Calculated properties

DD-r²SCAN predicts that the (N_O + H_i) complex in bixbyite In2O3 (total spin moment of 0 μB in the +2 charge state and 1 μB in the +1 charge state, with a metastable structure in the +2 charge state) (remark: one charge is never the lowest (negative U)) has a transition level ε(2+/+) measured from the VBM of 1.37 eV and a transition level ε(2+/+) measured down from the CBM of 2.15 eV.
r2SCAN gives the (C_O + Ta_Hf) complex in ferroelectric orthorhombic HfO2 (lowest formation energy configuration for each q) (remark: its two charges lie on unlike sites or axes; not checked against measurements) a transition level ε(-/3-) measured from the VBM of 4.56 eV, a pressure derivative of the (-1/-3) level position above the valence-band maximum of 23 meV/GPa and a pressure derivative of the (-1/-3) level depth below the conduction-band minimum of -12 meV/GPa.
G₀W₀@r²SCAN + r²SCAN+rVV10 relaxation energies predicts that the point defect Ag_Hf in CdI2-type HfS2 (remark: less sure for a partly filled d or f shell; a lower state may be missing; not converged with the cell's size; not checked against measurements) has a transition level ε(-/2-) measured from the VBM of 0.97 eV.
r²SCAN+rVV10 with HSE06 band edges gives the point defect Al_i in Ge4SeS3 (P-1) (ordered alloy) (remark: a lower state may be missing; a charge may not be stable) a transition level ε(3+/2+) measured from the VBM of 0.41 eV, a transition level ε(3+/2+) measured down from the CBM of 1.21 eV, a transition level ε(2+/+) measured from the VBM of 0.48 eV and a transition level ε(2+/+) measured down from the CBM of 1.13 eV.
G₀W₀@r²SCAN + r²SCAN relaxation energies predicts that the point defect K_Si in hafnon (HfSiO4) (remark: a charge may not be stable; the host's gap may be too narrow; the carriers probably lie mostly on the host's atoms; not converged with the cell's size; not checked against measurements) has a transition level ε(+/0) measured from the VBM of 2.98 eV and a transition level ε(0/-) measured from the VBM of 2.52 eV.
r²SCAN+rVV10 with HSE06 band edges predicts that the point defect Be_Sb in stibnite Sb2S3 (4c Wyckoff site, 6 S neighbors, mean distance 2.84 Å) (remark: this method missed its lab check) has a transition level ε(+/-) measured from the VBM of 0.65 eV and a transition level ε(+/-) measured down from the CBM of 1.17 eV.
r2SCAN gives the point defect Sb_Cd in CdTe (N↑ − N↓ equivalent to 0 μB at q = +1 and 1 μB at q = 0) (remark: this method missed its lab check) a transition level ε(+/0) measured from the VBM of 1.11 eV and a transition level ε(+/0) measured down from the CBM of 0.07 eV.
DD-RSH-CAM + a hydrogenic model with r²SCAN's band mass gives the point defect Ag_i in rhombohedral Bi2Se3 (remark: a lower state may be missing; spin-orbit coupling matters here, and is left out; less sure for a partly filled d or f shell; this method missed its lab check) a transition level ε(+/0) measured from the VBM of 0.75 eV and a transition level ε(+/0) measured down from the CBM of 0.00 eV.